{"formula": "K2C2O4·H2O", "sg": "C2/c", "xc": "r²SCAN", "mean Bader charge (K) [e]": 0.88, "mean Bader charge (H) [e]": 0.63, "mean Bader charge (C) [e]": 1.72, "mean Bader charge (O) [e]": -1.29}
{"formula": "PuMnMg2O6", "sg": "R3", "xc": "r²SCAN+U", "nearest neighbours (Mn–O) [Å]": 1.93, "nearest neighbours (Mg–O) [Å]": 2.02, "nearest neighbours (Pu–O) [Å]": 2.17}
{"formula": "TiBi2K3Te6", "sg": "C2/m", "xc": "r²SCAN+rVV10", "volume [Å³/atom]": 34}
{"formula": "Ru4ZrSc3", "sg": "R-3m", "xc": "r²SCAN", "mean Bader charge (Sc) [e]": 1.50, "mean Bader charge (Zr) [e]": 1.48, "mean Bader charge (Ru) [e]": -1.49}
{"formula": "InTl2CsF6", "sg": "R-3m", "xc": "r²SCAN", "field gradient Vzz (In) [×10²¹ V/m²]": 4.51, "field gradient's asymmetry (In)": 0.00, "quadrupole coupling size (In) [MHz]": 84.3, "highest NQR line (In) [MHz]": 14.0, "field gradient Vzz (F) [×10²¹ V/m²]": 6.00, "field gradient's asymmetry (F)": 0.21}
{"formula": "BiCsGeS4", "sg": "P21/c", "xc": "r²SCAN shifted to the HSE06 gap + SOC", "calculated onset above band gap [eV]": 0.19, "onset of direct absorption at 10 per μm [eV]": 2.67, "direct absorption at 589 nm [per μm]": 0.00, "efficiency of an ideal solar cell 0.5 μm thick by direct absorption [%]": 13.1}
{"formula": "NiRh3Ir3", "sg": "P63/m", "xc": "r²SCAN", "sizes of spin moments (with spin-orbit coupling, Ni) [μB]": 0.69, "sizes of spin moments (with spin-orbit coupling, Rh) [μB]": 0.23, "sizes of spin moments (with spin-orbit coupling, Ir) [μB]": 0.24, "net spin moment (with spin-orbit coupling) [μB per formula unit]": 2.05}
{"formula": "CuCsTeBr6", "sg": "C2", "xc": "r²SCAN+rVV10", "electron effective mass [m_e]": 5.70}